| crystal | space group | theory | bulk modulus [GPa] |
|---|---|---|---|
| MgRh6P4 | P-6m2 | DFT-r2SCAN | 222 |
| Ni<sub>8</sub>Pd<sub>3</sub>As<sub>4</sub> | Fm-3m, cubic | DFT-r2SCAN | 192 |
| CaRh<sub>2</sub>Si<sub>2</sub> | I4/mmm, tetragonal | DFT-r2SCAN | 131 |
| Sc4Bi3Se | Cmmm | r2SCAN+rVV10 | 70 |
| ScNbNi<sub>2</sub>Ge<sub>2</sub> | R3m, rhombohedral | DFT-r2SCAN | 148 |
| CaFeO<sub>4</sub> (calcium ferrate(VI)) | I4<sub>1</sub>/a, tetragonal | DFT-r2SCAN | 88 |
| KNi<sub>3</sub>(PO<sub>4</sub>)(P<sub>2</sub>O<sub>7</sub>) | P2<sub>1</sub>/c, monoclinic | r2SCAN+U | 86 |
| Pr3Pt8Ga3 | C2/m | DFT-r2SCAN | 130 |
| BiInTe | Pnma, orthorhombic | r2SCAN+rVV10 | 25 |
| PaSc | P4/mmm, tetragonal | r2SCAN+rVV10 | 68 |
| YBi<sub>2</sub>O<sub>4</sub>I | P4/mmm, tetragonal | r2SCAN+rVV10 | 77 |
| CoNiSi<sub>4</sub> | R-3m, rhombohedral | DFT-PBEsol | 183 |